* LiCuBeSiO4 (I-4): r2SCAN+rVV10 calculated density 3.89 g/cm³, decomposition energy (negative if stable) 87 meV/atom, crystal binding energy relative to isolated atoms 5.63 eV atom⁻¹
* Cu4FeTiO6 (Cm): r2SCAN+U magnetization M 0.00 μ_B/atom
* dhcp iron(I) hydride: r2SCAN cell volume per atom 6.8 Å³/atom
* Mg3Co2Ru (Fd-3m), (110) surface: r2SCAN γ_surf 1.41 J/m²
* Cu6WO6F6 (R-3), (10-11) surface: r2SCAN γ_surf 0.58 J/m²
* CaY2HfSe6 (C2/m): r2SCAN E_f -2.02 eV atom⁻¹
* Cs2SiH6 (Fm-3m): r2SCAN bulk modulus B 18 GPa
* Bi2TeSe5 (P-1): r2SCAN+rVV10 magnetization M 0.00 μ_B/atom
* Li8O(SO4)3 (Fm-3c): HSE06 calculated Eg^dir 6.22 eV
* GaSiSbSe (R3m), scheme: MBD-FI, parts: layers: HSE06+TS (on r2SCAN+rVV10's structures) exfoliation energy from HSE06 with the Tkatchenko–Scheffler correction 19.6 meV Å⁻²
* EuTa2S6 (P-3): r2SCAN magnetization M 0.78 μ_B/atom
* SrMn2ScAsO3 (I4mm), (100) surface: r2SCAN γ_surf 0.91 J/m²